amorphous Ga2O3, O atom (bonded to 3 Ga; 3.73 Å from the defect) at interstitial H (charge +1; as a hydroxyl; nearest metals Ga at 2.4 Å, Ga at 2.4 Å, Ga at 2.7 Å, Ga at 2.7 Å and Ga at 2.7 Å) / r2SCAN (remark: not checked against measurements; a learned potential made the glass; without the cell's charged background, about 0.2 eV higher per unit of positive charge; with the core hole its sign may differ) / ΔEB(O 1s, initial state) with respect to the pristine-film O average -0.08 eV / defect-induced initial-state shift in the O 1s binding energy of the same atom 0.36 eV
a-InGaZnO (In:Ga:Zn = 2:1:1), O atom (bonded to 2 In, 1 Ga and 1 Zn; 3.66 Å from the defect) at an O vacancy holding two H (charge +2; as one H on metal and a hydroxyl; the missing O was bonded to 3 In and 1 Zn; nearest metals Zn at 1.8 Å, In at 2.1 Å, In at 2.4 Å, In at 2.4 Å and Ga at 3.8 Å) / r2SCAN (remark: not checked against measurements; a learned potential made the glass; without the cell's charged background, about 0.2 eV higher per unit of positive charge; with the core hole its sign may differ) / ΔEB(O 1s, initial state) with respect to the pristine-film O average 0.75 eV / defect-induced initial-state shift in the O 1s binding energy of the same atom 0.15 eV
low-density a-InGaZnO4 model with ρ = 4.75 g·cm⁻³, O atom (bonded to 2 In and 2 Zn; 2.95 Å from the defect) at an O vacancy holding one H (charge -1; as H on metal; the missing O was bonded to 3 In; nearest metals In at 2.0 Å, In at 2.2 Å, In at 2.3 Å, Ga at 3.2 Å and Zn at 3.6 Å) / r2SCAN (remark: not checked against measurements; a learned potential made the glass; it may ionize in a larger cell; metals trap two of the electrons, and in HSE06 such forms are almost never as stable as charge +1; without the cell's charged background, about 0.2 eV higher per unit of positive charge; with the core hole its sign may differ) / ΔEB(O 1s, initial state) with respect to the pristine-film O average -0.12 eV / defect-induced initial-state shift in the O 1s binding energy of the same atom -0.01 eV
amorphous Ga-Zn oxide (Ga:Zn = 1:2), O atom (bonded to 1 Ga and 3 Zn; 3.60 Å from the defect) at interstitial H (charge -1; as H on metal; nearest metals Zn at 1.6 Å, Zn at 1.8 Å, Ga at 2.8 Å, Ga at 2.9 Å and Ga at 3.1 Å) / r2SCAN (remark: not checked against measurements; a learned potential made the glass; usually not the lowest form at this charge; without the cell's charged background, about 0.2 eV higher per unit of positive charge; with the core hole its sign may differ) / ΔEB(O 1s, initial state) with respect to the pristine-film O average -0.24 eV / defect-induced initial-state shift in the O 1s binding energy of the same atom -0.15 eV